In5P2AsBi2 in R3m, no. 160 by DFT (PBEsol) => atomic volume 30.6 Å^3/atom
K2Na2PbO4 in C2/m by MACE-MPA-0 (machine-learned potential) => atomic volume 17.7 Å^3/atom
ZrTiCu2Si4 in P4mm, no. 99 by hybrid DFT (HSE06) => atomic volume 14.5 Å^3/atom
Ge7Si in Cm by GFN1-xTB (tight binding) => atomic volume 24.1 Å^3/atom
CaCu4P2 in R-3m, no. 166 by r2SCAN+D3(BJ)-ATM => atomic volume 14.5 Å^3/atom
Ag3SO4F in P-43m, no. 215, -2% uniaxial strain along [110] by DFT (LDA) => atomic volume 13.0 Å^3/atom
Li2MgHgAs2 in P-4m2, no. 115 by PET-OMAD-S (machine-learned potential) => atomic volume 19.9 Å^3/atom
CsLiCdTe2 in I-4m2, no. 119 by hybrid DFT (HSE06) => atomic volume 34.6 Å^3/atom